Calculated properties

crystal; case; functional; remark; disproportionation energy U_eff for 2 D^q → D^(q+1) + D^(q−1), q = +1 [eV]; disproportionation energy U_eff for 2 D^q → D^(q+1) + D^(q−1), q = 0 [eV]; disproportionation energy U_eff for 2 D^q → D^(q+1) + D^(q−1), q = -1 [eV]
C-site vacancy in the interface region of SiO2 on a 4H-SiC(1-100) substrate; in 4H-SiC, d = 5.6 Å from interface 2, site CN = 4 (Si); HISS; "one site in one model; the same calculation in HSE06 missed its lab check"; 0.18; 0.93; 0.20